First-principles data

| compound | space group | theory | net moment [μB per atom] |
|---|---|---|---|
| Sb1 Se2 Tl1 | R3m, no. 160 | r²SCAN+rVV10 | 0.00 |
| strontium platinum antimonide (SrPtSb) | I4₁md, no. 109 | r²SCAN+rVV10 | 0.00 |
| PtBe₄Al intermetallic | F4̄3m, no. 216 | r2SCAN | 0.00 |
| Ge1 Pt1 S1 | Pca2₁, no. 29 | r2SCAN | 0.00 |
| cubic antiperovskite Sr₃PbN | - | r2SCAN | 0.09 |
| hafnium zirconium antimonide (HfZr₃Sb₂) | P4̄m2, no. 115 | r2SCAN | 0.00 |
| PdIn₂Sn₂ intermetallic | P4bm, no. 100 | PBE | 0.00 |
| Hf1 I4 Te4 Th1 | C2, no. 5 | r²SCAN+rVV10 | 0.00 |
| Ca1 Ga2 Ge2 O8 | P2₁/c, no. 14 | r2SCAN | 0.00 |
| InOF | Fddd | r²SCAN+rVV10 | 0.00 |
| CuSe2Br | P21/c | r²SCAN+rVV10 | 0.00 |
| Ag3 F3 Mo1 O3 | R3, no. 146 | r2SCAN | 0.00 |
| bismuth aluminum telluride (BiAlTe) | P3m1, no. 156 | r²SCAN+D4 | 0.00 |
| Cu2 Ge1 Mg1 Se4 | I4̄, no. 82 | r²SCAN+rVV10 | 0.00 |
| Ag2Cd5In4Se12 | I222 | r²SCAN+rVV10 | 0.00 |
| bismuth scandium oxide (Bi₃ScO₆) | R3̄, no. 148 | r2SCAN | 0.00 |
| potassium zinc aluminum nitride (KZnAlN₂) | P3m1, no. 156 | r2SCAN | 0.00 |
| C1 Li1 N1 S1 | Cmcm, no. 63 | r²SCAN+rVV10 | 0.00 |
| CuBO2 | R-3m | HSE06 | 0.00 |
| lead tin iodide (PbSnI₄) | C2/m, no. 12 | HSE06+D3 | 0.00 |
| Mg₂Rh₄TlSn intermetallic | I4₁/amd, no. 141 | r2SCAN | 0.00 |
| PdP | P63/mmc | r2SCAN | 0.00 |
| NbW2B4 | Immm | r2SCAN | 0.00 |
| sodium thallium oxide (NaTlO) | R3̄m, no. 166 | HSE06 | 0.00 |